When Y4PdZn (P4/mmm) is calculated with r²SCAN, the density is 5.563 g/cm³, the mean distance to the nearest neighbour is 3.039 Å, the lattice constant a is 3.560 Å, the lattice constant c is 12.42 Å and the mean distance from the Pd site to its 8 nearest neighbours is 3.020 Å.